Within r2SCAN-D4//ωB97X-D3(BJ), the abstraction ReF6(g) + H(g) → ReF5(g) + HF(g) (remark: the same calculation in ωB97M-V missed its lab check on activation energies; strong spin-orbit coupling is left out) is found to have a ΔH‡(298 K) relative to separated reactants on the triplet surface of -1.9 kJ/mol.
Diffusion of the Al_Co-V_Co complex in fluorite-type cobalt disilicide (Fm-3m) (path: the lowest for long-range travel) was studied in PBEsol (remark: not checked against measurements), where its migration energy equals 2.89 eV.